Calculated properties

compound & system & method & remark & base-10 logarithm of the per-site net rate in s⁻¹ at 150 °C, assuming no competing reactions & base-10 logarithm of the per-site net rate in s⁻¹ at 250 °C, assuming no competing reactions & base-10 logarithm of the per-site net rate in s⁻¹ at 350 °C, assuming no competing reactions & base-10 logarithm of the per-site net rate in s⁻¹ at 450 °C, assuming no competing reactions \\
\hline
amorphous HfO2 with 6.7 OH per nm² & reaction O-H* + SiMe2(C2H4CF3)(NMe2) → O-SiMe2(C2H4CF3)* + HNMe2 (SiMe2(C2H4CF3)(NMe2) = (dimethylamino)dimethyl(3,3,3-trifluoropropyl)silane), 1.19 nm² cell, gas at 10 Pa & transition-state theory on r2SCAN+rVV10 & this method missed its lab check on sticking probabilities; a higher saddle may lie on the way; an upper limit; one patch of a glass that a learned potential made & -0.9 & -1.4 & -1.9 & -2.1 \\